DFT results

r²SCAN gives Al₈B₁₂Hf₉ [P-3m1, #164] a calculated energy band gap of 0.0 eV. r²SCAN predicts that Ni4AsTe7 [P3m1] has a calculated energy band gap of 0.0 eV. r²SCAN predicts that NaRhSi [Pnma, #62] has a calculated energy band gap of 0.0 eV. HSE06 gives As₇Cu₂₃PoS₃₂Zn [Cm, #8] a calculated energy band gap of 1.2 eV. r²SCAN predicts that O₉Si₂Sr₃Zr [P-3m1, #164] has a calculated energy band gap of 4.4 eV. r²SCAN+rVV10 predicts that Cu₂GeNaSe₄ [I-42m, #121] has a calculated energy band gap of 0.0 eV. HSE06 gives CuLi₂Sb [F-43m, #216] a calculated energy band gap of 0.9 eV. r²SCAN+rVV10 gives ClO₄Rb [P6₂22, #180] a calculated energy band gap of 6.3 eV. r²SCAN gives B₁₂Hf₃PbTi₄Tl [P3m1, #156] a calculated energy band gap of 0.0 eV. r²SCAN gives CoFe₆Sb₄ [P4/mmm, #123] a calculated energy band gap of 0.0 eV. r²SCAN predicts that Mn₅O₁₆Sc₃Ti₄ [P2/m, #10] has a calculated energy band gap of 0.0 eV. G0W0 with spin-orbit coupling gives Be₄NaNbO₇ [P6₃mc, #186] a calculated energy band gap of 5.7 eV. HSE06 predicts that GeH₆C₂P₂O₆ [P6₃, #173] has a calculated energy band gap of 6.7 eV. HSE06 predicts that F₁₃Nb₂Sc₂ [P-1, #2] has a calculated energy band gap of 0.7 eV. HSE06 predicts that Nd₈O₉Se₃ [P2₁/m, #11] (remark: 4f levels left out) has a calculated energy band gap of 3.6 eV. an optimally tuned hybrid with spin-orbit coupling predicts that AsMg₂P₃Sn₂ [C2, #5] has a calculated energy band gap of 2.0 eV. HSE06 predicts that C₂CuN₄Sm [R-3m, #166] (remark: 4f levels left out) has a calculated energy band gap of 2.9 eV. r²SCAN+rVV10 gives LaScSe₃ [Pnma, #62] a calculated energy band gap of 1.6 eV. HSE06+D3 gives Mg4As2Te [P63/mmc] a calculated energy band gap of 1.4 eV. GW (G0W0 from r²SCAN) gives HfOS [P2₁3, #198] a calculated energy band gap of 4.4 eV. r²SCAN gives NiPt₇Y₆ [R-3, #148] a calculated energy band gap of 0.0 eV. r²SCAN predicts that 3R beta-CCuNS has a calculated energy band gap of 2.4 eV. As measured, it has an optical gap of 3.6 eV (β, p-type, absorption edge at 345 nm, diffuse reflectance). DD-RSH-CAM with spin-orbit coupling predicts that Na3AgSn2S6 [C2/m] has a calculated energy band gap of 2.4 eV. r²SCAN+rVV10 predicts that Ti16N17 [P-3m1] has a calculated energy band gap of 0.0 eV. r²SCAN+rVV10 predicts that S₂Se₆ThW₆ [R-3, #148] has a calculated energy band gap of 1.0 eV. DD-RSH-CAM predicts that CO₂ [R-3c, #167] has a calculated energy band gap of 12.2 eV. DD-r²SCANH with spin-orbit coupling predicts that F₆GaTl [R-3, #148] has a calculated energy band gap of 7.7 eV. HSE06 predicts that CdCu₂S₂Se₂Si [C2, #5] has a calculated energy band gap of 1.9 eV. r²SCAN gives Ba₈Hf₆O₂₁ [P1, #1] a calculated energy band gap of 3.7 eV. DD-r²SCANH with spin-orbit coupling gives Na2Sr3(O2)4 [C2/c] a calculated energy band gap of 6.7 eV. GW (G0W0 from r²SCAN) predicts that alpha-SeSn (start: r²SCAN) has a calculated energy band gap of 1.3 eV. When it is measured, the band gap is 0.86 eV (layered orthorhombic, 298 K). HSE06 predicts that Ca₂CdO₃ [Fddd, #70] has a calculated energy band gap of 4.0 eV.